Simulation summary

atomic O adsorbed on TiN(111), with a full layer of O in the places of the next N (1.08 adsorbates per nm²) was studied in rev-vdW-DF2 (remark: an idealized termination; a bond of the surface opens), where its shortest O-Ti bond length between adsorbate and surface equals 1.62 angstrom.